Simulation summary

Q: What does PET-MAD-S 1.6 (machine-learned potential) give for tetragonal AlBP2 (P-4m2) (at 8 GPa)?
A: The lowest optical phonon frequency at Γ (imaginary shown as negative) is 193.2 1/cm.

Q: What does HSE give for tetragonal intermetallic MgZr2Rh (P4mm) (at 4.5 GPa)?
A: The lowest optical phonon frequency at Γ (imaginary shown as negative) is 135.3 1/cm.

Q: What does r²SCAN give for monoclinic TlNaCdO2 (thallium sodium cadmium oxide) (C2/m)?
A: The lowest optical phonon frequency at Γ (imaginary shown as negative) is 33.65 1/cm.

Task: estimate the WC result for tetragonal CsLiZnTe2 (cesium lithium zinc telluride) (I-4m2).
Answer: lowest optical phonon frequency at Γ (imaginary shown as negative) 54.68 1/cm

Q: What does SevenNet-l3i5 (machine-learned potential) give for orthorhombic ordered AlTa0.5Nb0.5S4 (Immm)?
A: The lowest optical phonon frequency at Γ (imaginary shown as negative) is -88.20 1/cm.

Q: What does rVV10 give for rhombohedral SrCdAsI (R-3m) (-1% biaxial strain in the (0001) plane)?
A: The lowest optical phonon frequency at Γ (imaginary shown as negative) is 26.95 1/cm.

Task: estimate the r²SCAN result for monoclinic SrGa2O4 (strontium gallate) (P21/m).
Answer: lowest optical phonon frequency at Γ (imaginary shown as negative) 98.59 1/cm, ε_∞ (isotropic average) 3.599 and mean long-wavelength refractive index 1.897

Q: What does PET-OMAD-S (machine-learned potential) give for hexagonal ordered Si0.5Sn0.5 (P63mc) (-2% biaxial strain in the (0001) plane)?
A: The lowest optical phonon frequency at Γ (imaginary shown as negative) is 24.53 1/cm.

Q: What does Tersoff (force field) give for wurtzite SiGe (P63mc) (+1.2% shear strain between [11-20] and [0001])?
A: The lowest optical phonon frequency at Γ (imaginary shown as negative) is 125.9 1/cm.

Q: What does r²SCAN give for PdAu2Zn2 (R-3m) (at 6 GPa)?
A: The lowest optical phonon frequency at Γ (imaginary shown as negative) is 100.8 1/cm.

Task: estimate the GGA-PBEsol result for BaPBiO6 (P312) (on the lattice of BaVBiO6).
Answer: lowest optical phonon frequency at Γ (imaginary shown as negative) 82.21 1/cm

Q: What does SevenNet-0 (machine-learned potential) give for triclinic Ag2CuAsO4 (P1)?
A: The lowest optical phonon frequency at Γ (imaginary shown as negative) is 41.83 1/cm.